Calculated properties

PBEsol+DMFT gives RuPt2Al4 (space group R-3m) a largest screened d-shell local moment in the paramagnetic phase of 0.011 Bohr magnetons, a largest instantaneous d-electron local moment of 1.369 Bohr magnetons and a quasi-particle mass in units of the bare band mass of 1.052.